- Y2Ir3ZnGe4 (P-4m2): r2SCAN meta-GGA mean Bader basin volume (Y) 15.4 Å³, mean Bader basin volume (Ir) 23.6 Å³, mean Bader basin volume (Zn) 13.9 Å³, mean Bader basin volume (Ge) 16.0 Å³
- C14H12N4O2S (P-1): r2SCAN+rVV10 mean Bader basin volume (C) 9.9 Å³, mean Bader basin volume (H) 5.8 Å³, mean Bader basin volume (O) 17.3 Å³, mean Bader basin volume (N) 12.9 Å³, mean Bader basin volume (S) 24.4 Å³
- Bi3GaIn4 (C2/m): r2SCAN+rVV10 mean Bader basin volume (In) 26.5 Å³, mean Bader basin volume (Ga) 21.6 Å³, mean Bader basin volume (Bi) 32.1 Å³
- HgSbI3 (R-3): r2SCAN+rVV10 mean Bader basin volume (Hg) 43.6 Å³, mean Bader basin volume (Sb) 23.1 Å³, mean Bader basin volume (I) 46.0 Å³
- Co2VYSb2 (Pmn21): r2SCAN meta-GGA mean Bader basin volume (Y) 15.1 Å³, mean Bader basin volume (V) 11.6 Å³, mean Bader basin volume (Co) 15.8 Å³, mean Bader basin volume (Sb) 26.2 Å³
- CrZnAsO6 (P42nm): r2SCAN+U mean Bader basin volume (Zn) 8.0 Å³, mean Bader basin volume (Cr) 6.5 Å³, mean Bader basin volume (As) 5.9 Å³, mean Bader basin volume (O) 11.0 Å³
- AlInMg2 (I4/mmm): r2SCAN meta-GGA mean Bader basin volume (Mg) 7.4 Å³, mean Bader basin volume (In) 36.6 Å³, mean Bader basin volume (Al) 31.5 Å³
- AgCuF5 (P-1): r2SCAN+U mean Bader basin volume (Ag) 14.4 Å³, mean Bader basin volume (Cu) 8.2 Å³, mean Bader basin volume (F) 14.4 Å³
- PaRb2CsCl8 (P2/m): r2SCAN+rVV10 mean Bader basin volume (Cs) 39.9 Å³, mean Bader basin volume (Rb) 29.2 Å³, mean Bader basin volume (Pa) 17.6 Å³, mean Bader basin volume (Cl) 34.9 Å³
- VMoRu (P4/nmm): r2SCAN meta-GGA mean Bader basin volume (V) 9.7 Å³, mean Bader basin volume (Mo) 15.8 Å³, mean Bader basin volume (Ru) 17.1 Å³
- Ag2LaSr (Amm2): r2SCAN meta-GGA mean Bader basin volume (Sr) 21.6 Å³, mean Bader basin volume (La) 28.5 Å³, mean Bader basin volume (Ag) 34.7 Å³
- CaAu2GeS4 (I222): r2SCAN+rVV10 mean Bader basin volume (Ca) 14.9 Å³, mean Bader basin volume (Au) 25.8 Å³, mean Bader basin volume (Ge) 12.7 Å³, mean Bader basin volume (S) 26.2 Å³
- IrCeSb (Pnma): r2SCAN meta-GGA mean Bader basin volume (Ce) 20.1 Å³, mean Bader basin volume (Ir) 24.8 Å³, mean Bader basin volume (Sb) 22.3 Å³
- EuBaI2Br2 (P2/c): r2SCAN+rVV10 mean Bader basin volume (Ba) 28.6 Å³, mean Bader basin volume (Eu) 22.4 Å³, mean Bader basin volume (I) 51.8 Å³, mean Bader basin volume (Br) 41.4 Å³
- Tl3CuCd2F9 (C2/m): r2SCAN+U mean Bader basin volume (Tl) 26.7 Å³, mean Bader basin volume (Cu) 8.6 Å³, mean Bader basin volume (Cd) 13.5 Å³, mean Bader basin volume (F) 13.6 Å³
- Pd8As (I4/mmm): r2SCAN meta-GGA mean Bader basin volume (Pd) 14.9 Å³, mean Bader basin volume (As) 14.9 Å³